{"compound": "amorphous InGaZnO4 with 6.9 OH per nm²", "system": "surface Ga atom (bonded to 3 O, and to O of the adsorbate; 1.2 Å below the adsorbate-free surface's top heavy atom) beside intact adsorbed AlMe2(OiPr), coverage 0.86 per nm²", "method": "HSE06 ΔSCF on r2SCAN+rVV10 geometries", "remark": "its lab check passed, but had no case like this; one small patch, and a learned potential made the glass; the surface is metastable, as it has a lower form; its calibration, in a metal, may not carry over; a bond of the surface opens", "gallium 2p3/2 ionisation energy referred to the adsorbate-free surface's vacuum level after calibration against a single measured line [eV]": 1122.47}